Computed values

Task: estimate the rev-vdW-DF2 result for OH adsorbed on Si-terminated CoSi2(111) precovered with 9.9 N per nm² (1.12 nm² cell) (remark: this method missed its lab check on clean surfaces; the surface itself rearranges; the layer rearranges into a higher form than its reference, and a lower one may exist; may include a further rebuilding of the surface).
Answer: formation energy with H2O(g) and H2(g) as reference states -2.24 eV and ΔΔE_ads vs. clean surface (positive = weaker binding) -1.54 eV

Q: What does r²SCAN on r²SCAN+rVV10 geometries give for one Kr atom in a-Nb2O5 (at one cell's bottleneck, in a ring of 5 Nb and 5 O atoms, centred 1.97 Å from the nearest atom of the undisturbed glass, closest contact Kr to O 2.53 Å) (remark: not checked against measurements; a learned potential made the glass; bonds of the glass change; one of the path's saddles is unconfirmed, so the barrier may be too low)?
A: The bottleneck energy of the easiest permeation path through the glass, relative to the permeant in vacuum is 4.16 eV and the diffusion barrier (highest point on the lowest-barrier path through the glass, relative to the lowest-energy site) is 3.48 eV.

Task: estimate the r²SCAN+rVV10 result for H_S in ordered GeSe0.75S0.25 (space group P-1) (alloy with ordered site occupancies).
Answer: distance between H and its nearest neighbor Ge in the +1 charge state 1.80 Å, distance of the H atom from the lattice site, charge +1 0.94 Å, distance between H and its nearest neighbor Ge in the -1 charge state 1.63 Å and distance of the H atom from the lattice site, charge -1 1.06 Å

Task: estimate the LAK with a full core hole on r²SCAN geometries result for an O atom (neighbours In at 2.10 Å (which has 5 O), In at 2.12 Å (5 O), In at 2.30 Å (6 O), In at 2.31 Å (5 O); 2.43 Å from the defect) at an O vacancy (charge 0; the missing O was bonded to 4 In; nearest metals In at 1.9 Å, In at 2.3 Å, In at 2.5 Å, In at 2.7 Å and Zn at 3.1 Å) in amorphous InZnO_x (In/Zn = 5/1) (remark: such values missed their lab check; a learned potential made the glass; it may ionize in a larger cell).
Answer: ΔE_onset (O K-edge XAS, relative to the same atom without the defect) -0.27 eV and O K-edge XAS spectral centroid relative to that of the same atom in the absence of the defect -0.36 eV

Q: What does optB88-vdW//rev-vdW-DF2 give for the loss of one Cl atom from adsorbed IrCl3 to the Ir(111) surface, leaving IrCl2* and Cl*, at a CO precoverage of 7.8 per nm² (cell cross-section 1.03 nm^2) (remark: the same calculation in rev-vdW-DF2 missed its lab check on clean surfaces' barriers; the layer rearranges into a higher form than its reference, and a lower one may exist)?
A: The activation energy (Ea) relative to the adsorbed reactant state is 0.51 eV, the transition-state energy referenced to the vapour-phase reactant is -2.78 eV and the change in apparent activation energy relative to the clean surface, both measured from the gas phase is 1.43 eV.

Q: What does r²SCAN+rVV10 give for Cd_Sb in BiSbTe3 (space group P2/m) (alloy with ordered site occupancies)?
A: The Q_Bader(Cd), q = -1 is 0.64 e.

Task: estimate the RPBE on r²SCAN geometries result for Be_Ti in N2TaTi (space group I41/amd) (alloy with ordered site occupancies) (remark: not checked against measurements).
Answer: Be impurity formation energy, referenced to bulk Be and bulk Ti 1.83 eV

Q: What does r2SCAN give for a La_Hf-C_O pair in monoclinic HfO2 (space group P21/c) (O site type: 3 × Hf at mean 2.08 Å, spin polarization 0 μB at q = +3 and 1 μB at q = +2) (remark: it has rearranged away from the named sites; such barriers missed their lab check, and real ones can be far lower)?
A: The Marcus electron-capture barrier, q = +3 is 0.21 eV.

Q: What does r2SCAN give for heavily doped InP (F-43m) with 3.12% substitution of P by As ([As] = 6.1×10²⁰ cm⁻³) (neutral dopant superlattice, r2SCAN+rVV10 cell parameters of the undoped host) (remark: not checked against measurements)?
A: The mean stress-free linear lattice strain is 0.101 %, the lattice strain Δa/a0 normalised by the number of dopant atoms per unit volume is 1.65 Å³ and the computed band gap change due to dopant-induced lattice strain alone is -0.018 eV.

Task: estimate the RPBE on rescaled r²SCAN geometries result for the Ru-H pair (Ru on Mo's site and interstitial H) in Mo (space group Im-3m) (108-site supercell, 2.85 Å apart, sharing 2 host neighbours, H beside 4 Mo) (remark: not checked against measurements).
Answer: pair binding energy (positive when binding is favorable) 0.009 eV

Q: What does RPBE//rev-vdW-DF2 give for the reaction Mo((CH3)3CN)2(N(CH3)2)2* → Mo(CH3C(CH2)(CH3)N)((CH3)3CN)(N(CH3)2)2* + H* on Mo/Si-terminated tetragonal MoSi2(110) (remark: the reactant is unbound in this method, so this means little)?
A: The activation energy (Ea) relative to the adsorbed reactant state is 1.04 eV.

Task: estimate the r²SCAN ΔSCF on r²SCAN+rVV10 geometries result for a Si atom (in SiH2; bonded to 2 H, and to 2 O of the surface) of reacted SiH2Cl2 (split into SiH2 (on O) and 2 × Cl (on La)) on hexagonal La2O3(0001) hydroxylated to 10.0 OH groups/nm² (areal coverage of 0.83 per square nanometer) (remark: not checked against measurements; one of several forms of this termination; the surface is metastable, as it has a lower form; other products may be lower).
Answer: initial-state term of the Si 2p3/2 BE shift against Si with bonds to 2 H and 2 Cl in SiH2Cl2 vapour -1.68 eV

Q: What does r2SCAN give for tetragonal (P42/nmc) ZrO2:Ca with Ca at a cation-site fraction of 6.25% and compensating V_O at an O-site fraction of 3.12% (coherent with the (111) plane of the polar phase at +2% biaxial strain, in its own most stable orientation, one SQS supercell (Zr30Ca2O62)) (remark: the same calculation in r2SCAN+rVV10 missed its lab check; the tetragonal cell is distorted, and is tetragonal only on average)?
A: The energy with respect to the monoclinic-phase film is -39.8 meV per formula unit.

Task: estimate the r2SCAN result for an O atom (bonded to 2 In, 1 Ga and 1 Zn; 2.79 Å from the defect) at an O vacancy holding two H (charge +2; as one H on metal and a hydroxyl; the missing O was bonded to 2 In and 1 Zn; nearest metals In at 1.8 Å, Zn at 2.5 Å, Zn at 2.7 Å, In at 2.8 Å and Zn at 3.2 Å) in amorphous In-Ga-Zn oxide (In:Ga:Zn = 2:1:2) (remark: not checked against measurements; a learned potential made the glass; the structure isn't a minimum in HSE06; includes a lasting rearrangement of the glass; without the cell's charged background, about 0.2 eV higher per unit of positive charge; with the core hole its sign may differ).
Answer: initial-state chemical shift of the O 1s binding energy from its mean in the defect-free film 0.42 eV and defect-induced initial-state shift in the O 1s binding energy of the same atom 0.09 eV

Task: estimate the HSE06 (relaxed in HSE06) + transition-state theory with r²SCAN prefactors result for hydrogen interstitial (H_i) in a-In-Ga-Zn-O with In:Ga:Zn = 5:1:3 (number of atoms: 168, sample index: 5) (remark: a learned potential made the glass; the activation energy is too high, to judge by measurements; the highest saddle's energy is only estimated).
Answer: log10 of the pre-exponential factor of the diffusion coefficient in cm²/s, q = +1, from 100 to 400 °C -0.1

Task: estimate the rev-vdW-DF2 with HSE06 band edges result for Pt_i in 2H-MoSe2 (Δμi = 0 for all elements, relative to the elemental phases) (remark: a lower state may be missing; not checked against measurements).
Answer: ΔHf (EF = E_VBM + Eg/2) 2.02 eV and thermodynamically stable charge state at EF = E_VBM + Eg/2 0.00 e

Q: What does PBEsol on r²SCAN geometries give for germanium in place of an tungsten atom in amorphous W2C (mean value over the sites sampled) (remark: not checked against measurements; a learned potential made the glass; some hops differ from the host atom's; only 2 sites gave a value; sites were chosen for an easy hop of the host's atom)?
A: The attractive interaction energy with a neighbouring W vacancy (negative if repulsive) is -0.52 eV and the difference in vacancy-mediated diffusion activation energy from W self-diffusion, taken as barrier difference less vacancy binding energy is -0.05 eV.

Q: What does r2SCAN give for dissolved Ta in IrO2 (space group P42/mnm) (rich limits set by the pure elements or spontaneous vacancies, ignoring other compounds) (remark: not checked against measurements; this route is in doubt)?
A: The equilibrium activation energy for diffusion by the interstitial mechanism, relative to its most stable site (Ir-rich limit) is 6.86 eV and the equilibrium activation energy for diffusion by the interstitial mechanism, relative to its most stable site (O-rich limit) is 9.72 eV.

Q: What does LAK ΔSCF on r²SCAN geometries give for the metal atom (of those within 4 Å) whose 1s level changes most at interstitial H (charge +1) in amorphous 2:1:3 indium-gallium-zinc oxide (remark: not checked against measurements; a learned potential made the glass; without the cell's charged background, about 0.2 eV higher per unit of positive charge; some sites include a lasting rearrangement of the glass)?
A: The mean In 3d core-level binding-energy shift over the 6 sites bonded to 5 O (relative to the In mean in the defect-free film) is 0.29 eV and the mean In 3d core-level binding-energy shift over the 5 sites bonded to 6 O (relative to the In mean in the defect-free film) is 0.04 eV.

Q: What does rev-vdW-DF2 give for WF6 adsorbed on Si-terminated tetragonal WSi2(112) precovered with 18.5 W per nm² (1.24 nm² cell) (remark: this method missed its lab check on clean surfaces; an adsorbed state may be short-lived; it may split as it lands; the layer is metastable)?
A: The adsorption energy E_ads (negative = bound) is -4.60 eV.

Q: What does r²SCAN+rVV10 give for the band of the symmetric C-H stretch of CH3 bonded to Al (3 modes per cell) at the reacting site after the step O-SiMe3* + [AlMe2(OiPr)]2 → O-Al2Me3(OiPr)2* + SiMe4 (earlier: SiMe3(NMe2) binds at O-H and loses NMe2 as HNMe2) on α-cristobalite SiO2(101) with 4.9 single silanols per nm² (1.6 nm² cell) (remark: not checked against measurements; the product may have lower forms)?
A: The integrated IR absorption intensity per cell, polarised along the surface normal is 9.9 km/mol.

Q: What does DD-PBE0 on HSE06 geometries give for Mn_Ti in antiferrodistortive O3SrTi (charge 0, spin 3/2, about C1 symmetry, nucleus: Ti with 6 O at 1.87 to 2.04 Å, 3.87 Å from the atom with the most spin, mean of 3 alike) (remark: not checked against measurements; some of the distortion may be the host's own; its structure isn't quite that of the measured centre)?
A: The CQ(⁴⁷Ti) is 11.0 MHz.

Task: estimate the r2SCAN result for O trapped at a vacancy of Al in AlCV2 (space group P63/mmc) (O adjacent to 2 Al and 2 V).
Answer: Bader charge on O -1.64 e and QTAIM atomic basin volume of O 12.6 Å³

Q: What does r2SCAN give for Mn migration by the vacancy mechanism in NbAl3 (space group I4/mmm) (on Al's site, paired with a vacancy of Al, rich limits set by the pure elements or spontaneous vacancies, ignoring other compounds) (remark: this method missed its lab check; diffusion in real samples may be far faster)?
A: The activation energy of diffusion with equilibrium vacancies, Nb-rich is 3.05 eV and the activation energy of diffusion with equilibrium vacancies, Al-rich is 3.70 eV.

Task: estimate the HSE06 on r²SCAN geometries result for an In atom (bonded to 5 O; 3.49 Å from the defect) at interstitial H (charge -1; as a hydroxyl; nearest metals Zn at 2.5 Å, Zn at 2.6 Å, Zn at 2.6 Å, In at 2.7 Å and In at 2.8 Å) in amorphous InZnO_x (In/Zn = 2/1) (remark: such values missed their lab check, which had only other elements; a learned potential made the glass; it may ionize in a larger cell; metals trap two of the electrons, and in HSE06 such forms are almost never as stable as charge +1).
Answer: C_Q(¹¹⁵In) -207 MHz

Task: estimate the r²SCAN ΔSCF on r²SCAN+rVV10 geometries result for a surface O atom (bonded to Ga, and to Ti of the adsorbate; 0.5 Å below the adsorbate-free surface's top heavy atom) beside the adsorbed product of the step O-Ti(OiPr)3* + H2O → O-Ti(OH)(OiPr)2* + iPrOH (earlier: Ti(OiPr)4 binds at O-H and loses OiPr as iPrOH) on amorphous InGaZnO4 with 6.9 OH per nm² (coverage 0.86 per nm²) (remark: its lab check passed, but had no case like this; one small patch, and a learned potential made the glass; the surface is metastable, as it has a lower form; the product may have lower forms).
Answer: O 1s BE (vs. E_vac of the adsorbate-free surface, one-point calibration to experiment) 535.15 eV, binding energy offset of the oxygen 1s photoemission peak from the substrate's own peak 0.60 eV, initial-state O 1s chemical shift referenced to the substrate signal 0.36 eV and relaxation contribution to the O 1s chemical shift with respect to the substrate peak 0.24 eV

Task: estimate the r²SCAN+rVV10 result for the reaction Si-N + H2 → Si-H + H-N of one molecule with one Si-N bond in hydrogenated amorphous silicon carbonitride (SiCN:H) with 21% H (modelled as Si46N32C26H28) (at one 1.84 Å bond picked for a low product, with the attacked Si bonded to 1 N and 3 C, and the leaving N to 3 Si at angles of 84° and 132° to the bond) (remark: barely checked against measurements; the glass is a bond-switching model; this glass's gap and easiest reactions may be those of defects; probably about 0.2 eV too low, to judge by coupled cluster on molecules).
Answer: barrier height ΔE‡ relative to the infinitely separated molecule and glass 1.26 eV and activation barrier ΔE‡ referenced to the molecule's most stable precursor state at the bond 1.33 eV

Q: What does HSE06//r²SCAN+rVV10 give for Si3N4(10-10) (β phase, clean surface + 6.8 adsorbed HBr per nm²) (1.32 nm^2 surface supercell) (remark: a rebuilt layer, which a real surface needn't reach)?
A: The highest occupied energy level in the top half of the slab with respect to vacuum is -6.96 eV and the lowest unoccupied eigenvalue of the upper half of the slab, aligned to the vacuum level is -2.03 eV.

Q: What does harmonic transition-state theory on RPBE//rev-vdW-DF2 give for CH2C(O)CHCHCHCH(ads) → CH2C(O)CHCHCHC(ads) + H(ads) on the Pt(111) surface?
A: The 200 °C forward rate constant, log10(k/s⁻¹) is 2.8, the 300 °C forward rate constant, log10(k/s⁻¹) is 4.7, the 400 °C forward rate constant, log10(k/s⁻¹) is 6.0 and the log10 of the reverse rate constant in s⁻¹ at 300 °C, per site at unit coverages is 7.0.

Task: estimate the DLPNO-CCSD(T)/CBS//B3LYP-D4 plus ωB97M-V/SMD solvation result for the aqueous cleavage of the Si-N bond of SiF3-N(SiH3)2 (a cluster model of silicon nitride) by F⁻ (1 further explicit water, etchant at 1 mol/L, associative path) (remark: this method missed its lab check; the change with temperature is unreliable; with so few waters the barrier may be far off; ωB97M-V's Si-N barriers are far below those from measured etch rates).
Answer: log10 of the reaction rate per bond in 1/s from the Eyring equation at 80 °C with 1 M etchant 0.5

Task: estimate the LAK on r²SCAN geometries result for an In atom (bonded to 6 O; 3.97 Å from the defect) at an O vacancy with one H 2.4 Å away (charge -1; as H on metal; the missing O was bonded to 1 In, 1 Ga and 2 Zn; the metals nearest to the vacant site are Zn at 1.5 Å, Zn at 1.6 Å, In at 2.0 Å, Ga at 3.0 Å and Ga at 3.6 Å) in amorphous In-Ga-Zn oxide (In:Ga:Zn = 1:1:2) (remark: such values missed their lab check, which had only other elements; a learned potential made the glass; it may ionize in a larger cell; metals trap two of the electrons, and in HSE06 such forms are almost never as stable as charge +1; includes a lasting rearrangement of the glass).
Answer: C_Q(¹¹⁵In) -250 MHz

Q: What does B3LYP-D4/C-PCM give for TS-4 in the aqueous H3PO4 etching of silicon nitride, modelled as Si-N bond cleavage in the SiF3-N(SiH3)2 cluster (2 further explicit waters, etchant at 1 mol/L, associative path; at this point: Si-O forms)?
A: The Si–N(leaving group) distance is 1.915 Å, the imaginary-mode frequency νi (magnitude) is 65 cm⁻¹, the r(Si–O, forming) is 2.738 Å and the ∠(incoming group···central atom–leaving group) is 69 °.